formula & case & theory & remark & Cu 2p3/2 binding energy (referenced to the Fermi level, calibrated to one measured line) [eV] & Cu 2p3/2 binding energy shift relative to the substrate peak [eV] & Cu 2p3/2 core-level shift excluding final-state screening, relative to the same line of the substrate [eV] & final-state relaxation term in BE(Cu 2p3/2) − BE(substrate Cu 2p3/2) [eV] \\
\hline
bare Cu(100) surface & surface Cu atom (bonded to 8 Cu, and to 2 O of the adsorbate; 0.1 Å above the adsorbate-free surface's top heavy atom; one of 2 alike) beside reacted O3 (split into O (on Cu) and O2 (on Cu)), at a coverage of 0.99/nm² & r2SCAN ΔSCF on r2SCAN+rVV10 geometries & other products may be lower & 932.02 & -0.79 & -0.61 & -0.18 \\